Calculated properties

ordered In0.25Ga0.5Al0.25Sb in P3m1 by PET-MAD-S 1.6 (machine-learned potential) -> shear modulus (Hill average) 26.22 GPa, Young's modulus (Hill average) 66.38 GPa, elastic constant C11 85.48 GPa, elastic constant C12 31.42 GPa, elastic constant C13 22.76 GPa, elastic constant C33 100.4 GPa
ordered In0.5Ga0.5AlO3 in R3m by MACE-MPA-0 (machine-learned potential) -> shear modulus (Hill average) 77.41 GPa, Young's modulus (Hill average) 203.5 GPa, elastic constant C11 282.0 GPa, elastic constant C12 181.5 GPa, elastic constant C13 104.9 GPa, elastic constant C33 304.1 GPa
Sc2InN in R-3m by SevenNet-0 (machine-learned potential) -> shear modulus (Hill average) 44.45 GPa, Young's modulus (Hill average) 120.2 GPa, elastic constant C11 216.4 GPa, elastic constant C12 118.5 GPa, elastic constant C13 94.04 GPa, elastic constant C33 181.3 GPa
CsB2NbO6 in R-3m by N12 -> shear modulus (Hill average) 31.37 GPa, Young's modulus (Hill average) 79.98 GPa, Poisson's ratio (Hill average) 0.275, longitudinal speed of sound in a polycrystal 5.029 km/s, transverse speed of sound in a polycrystal 2.803 km/s